Calculated properties

hexagonal GaN, scandium-for-gallium substitution (Sc_Ga), charge-neutral | r2SCAN | Sc off-centering distance d_off 0.04 angstrom